First-principles data

We ran DFT (r2SCAN) on Nb2VGe6 in C222 and found that its 4d orbital population per Nb atom (occupied states) is 4.5, its Nb 4d-band center vs. E_F (occupied states) is -2.66 eV, its 3d orbital population per V atom (occupied states) is 4.0, its V 3d-band center vs. E_F (occupied states) is -1.73 eV, its 4s orbital population per Ge atom (occupied states) is 1.3 and its Ge 4s-band center vs. E_F (occupied states) is -8.82 eV.